First-principles data

Calculations on MoOF3 in Imm2 with r²SCAN+U+rVV10 yield a bulk modulus B of 40 GPa.
Calculations on Fe5Mn3O12 in R-3 (gap: own, wavelength: 589, thickness: 500) with r²SCAN+U with independent particles and r²SCAN+U's gap, where absorption reaches 1 per μm (remark: by direct transitions alone, 0.06 eV above the indirect gap) yield an absorption onset (α = 1 μm⁻¹) of 1.72 eV.
Calculations on Al31BeAs32 in P-43m with r2SCAN meta-GGA yield a ρ_calc of 3.71 g cm⁻³, an energy relative to competing phases of 12 meV per atom, a cohesive energy of the solid of 3.84 eV atom⁻¹ and a DOS at the Fermi level of 0.15 per eV per atom.
Calculations on SnZnCd2Cs2Sb4 in P42/mcm (no spin) with HSE06 hybrid DFT yield a computed band gap of 0.00 eV.
Calculations on Lu3Se2S2 in C2/m (start: r²SCAN) with G0W0 from r²SCAN yield an excited-electron lifetime at 2 eV from one-shot GW of 3.9 fs, a single-shot GW inelastic MFP of excited electrons at 2 eV of 1.9 nm and a single-shot GW inelastic MFP of excited electrons at 5 eV of 0.6 nm.
Calculations on Ti3O5 (trititanium pentaoxide) in C2/m with r2SCAN meta-GGA yield a shear modulus μ of 64 GPa and a Young's modulus E of 173 GPa.
Calculations on the (2-1-12) surface plane of AlLuTeO6 in P312 with r2SCAN meta-GGA yield a surface energy per unit area of 1.54 J/m^2.
Calculations on the (110) surface of HgP2 in I4122 with r²SCAN+rVV10 yield a surface energy per unit area of 0.80 J/m^2.